Relaxed structures from a DFT study of the aqueous oxidation of the Si-Si bond of SiF-Si at a corner of a ten-atom cage cut from silicon and capped with H, as on a (111) face (a cluster model of silicon) by H2O2 with HCl; 3 further explicit waters, its parts already together, multistep oxidation

They can include metastable forms and fragments. Learned potentials proposed many of the starting structures.

The reactants' complex (1 Cl, 1 F, 24 H, 5 O and 10 Si atoms, singlet), relaxed in B3LYP-D4 in a continuum of water:
41
pbc="F F F"
F -2.972 0.676 1.076
Si -1.803 -0.384 0.532
Si -0.81 0.544 -1.383
Si 0.904 -0.9 -2.087
Si 2.471 -1.4 -0.416
Si 1.376 -2.224 1.49
Si 0.35 -4.252 0.895
Si -1.198 -3.878 -0.83
Si -0.115 -2.932 -2.688
Si -2.855 -2.402 -0.053
Si -0.294 -0.776 2.286
O 2.594 1.977 1.749
O 1.581 1.821 0.744
Cl 2.868 2.877 -1.746
O 0.69 4.975 -1.109
O 0.001 3.877 1.083
O -2.526 3.45 1.174
H -1.847 0.599 -2.452
H -0.338 1.924 -1.125
H 1.579 -0.322 -3.283
H 3.338 -0.242 -0.078
H 3.352 -2.487 -0.933
H 2.366 -2.468 2.579
H 1.386 -5.218 0.435
H -0.344 -4.843 2.073
H -1.845 -5.164 -1.219
H -1.105 -2.708 -3.778
H 0.915 -3.883 -3.19
H -3.868 -2.148 -1.114
H -3.546 -2.976 1.134
H 0.255 0.491 2.827
H -1.035 -1.465 3.38
H 2.976 1.081 1.806
H 0.531 3.017 1.033
H 2.043 2.13 -0.1
H -2.915 3.828 1.979
H 1.392 4.34 -1.414
H -1.002 3.668 1.122
H 0.211 4.367 0.194
H -2.759 2.503 1.195
H -0.006 4.929 -1.784

The products' complex (1 Cl, 1 F, 24 H, 5 O and 10 Si atoms, singlet), relaxed in B3LYP-D4 in a continuum of water:
41
pbc="F F F"
F -0.861 -2.983 -0.034
Si -0.27 -1.619 -0.741
Si 1.615 -2.19 -2.03
Si 2.368 -0.288 -3.191
Si 0.601 0.673 -4.404
Si -1.116 1.341 -2.947
Si -0.312 2.868 -1.35
Si 1.637 2.15 -0.248
Si 3.246 1.354 -1.761
Si 1.087 0.465 1.286
Si -2.003 -0.587 -1.944
O 0.151 -0.659 0.507
O -1.473 -2.887 2.784
Cl 1.171 -2.673 4.357
O -2.809 1.17 1.718
O -2.323 -0.612 3.544
O -0.335 -0.078 5.067
H 1.216 -3.236 -3.01
H 2.682 -2.733 -1.146
H 3.438 -0.721 -4.136
H 1.114 1.853 -5.152
H 0.061 -0.305 -5.389
H -2.198 2.007 -3.727
H -0.025 4.151 -2.05
H -1.374 3.128 -0.337
H 2.21 3.301 0.509
H 3.736 2.48 -2.604
H 4.405 0.809 -1.001
H 2.298 -0.205 1.823
H 0.294 1.008 2.414
H -3.117 -0.25 -1.014
H -2.512 -1.517 -2.987
H -0.589 -2.898 3.24
H -1.543 -0.311 4.148
H -1.276 -2.974 1.835
H -2.107 1.817 1.542
H -3.019 0.786 0.851
H -2.457 0.069 2.803
H -2.025 -1.52 3.146
H 0.237 -0.87 4.878
H 0.177 0.684 4.75

The products' complex (1 Cl, 1 F, 24 H, 5 O and 10 Si atoms, singlet), relaxed in B3LYP-D4 in a continuum of water:
41
pbc="F F F"
F 2.129 2.296 0.007
Si 1.729 0.702 0.055
Si 2.356 -0.406 -1.912
Si 1.544 -2.596 -1.649
Si 2.744 -3.577 0.114
Si 2.191 -2.526 2.14
Si -0.071 -2.986 2.567
Si -1.435 -2.026 0.918
Si -0.777 -2.669 -1.25
Si -1.212 0.303 1.07
Si 2.635 -0.219 2.026
O 0.08 0.697 0.077
O -1.639 3.924 -1.117
Cl -4.003 0.874 -2.579
O -4.035 3.203 -0.545
O -1.063 1.785 -2.365
O -0.048 4.013 0.927
H 3.837 -0.422 -2.042
H 1.759 0.272 -3.093
H 1.809 -3.352 -2.908
H 2.406 -5.023 0.22
H 4.204 -3.457 -0.157
H 3.021 -3.093 3.242
H -0.247 -4.464 2.59
H -0.466 -2.449 3.899
H -2.855 -2.42 1.142
H -1.476 -1.813 -2.247
H -1.214 -4.075 -1.47
H -2.386 1.044 0.562
H -0.893 0.757 2.448
H 2.099 0.496 3.215
H 4.107 -0.007 1.957
H 0.801 3.611 0.669
H -0.657 1.265 -1.646
H -2.594 3.699 -0.809
H -4.089 2.823 0.347
H -4.108 2.425 -1.16
H -1.975 1.404 -2.477
H -1.346 3.09 -1.662
H 0.169 4.919 1.199
H -1.031 3.979 -0.301

An intermediate (1 Cl, 1 F, 24 H, 5 O and 10 Si atoms, singlet), relaxed in B3LYP-D4 in a continuum of water:
41
pbc="F F F"
F 1.21 -3.126 0.885
Si 0.896 -1.578 0.328
Si 2.284 -2.092 -1.64
Si 2.454 -0.443 -3.315
Si 0.317 0.11 -4.104
Si -1.037 0.603 -2.255
Si -0.169 2.445 -1.091
Si 2.068 2.058 -0.5
Si 3.322 1.537 -2.411
Si 2.249 0.254 0.998
Si -1.11 -1.296 -0.873
O 0.025 -1.294 2.023
O -1.011 -2.275 2.333
Cl -1.985 0.411 5.432
O -0.908 0.935 2.664
O -3.17 -1.134 3.184
O -3.333 0.936 1.567
H 1.782 -3.316 -2.344
H 3.695 -2.428 -1.26
H 3.307 -0.881 -4.462
H 0.381 1.272 -5.037
H -0.284 -1.031 -4.853
H -2.423 0.925 -2.71
H -0.248 3.659 -1.953
H -0.985 2.71 0.126
H 2.619 3.282 0.156
H 3.26 2.648 -3.404
H 4.751 1.366 -2.019
H 3.663 -0.224 0.96
H 2.021 0.772 2.376
H -2.321 -1.191 -0.011
H -1.321 -2.478 -1.76
H -1.76 1.065 2.152
H -2.862 -0.652 4.029
H -0.586 -2.819 3.022
H -0.516 -0.012 2.376
H -1.185 0.85 3.632
H -3.378 -0.403 2.519
H -2.334 -1.61 2.831
H -3.942 1.658 1.796
H -3.435 0.789 0.611
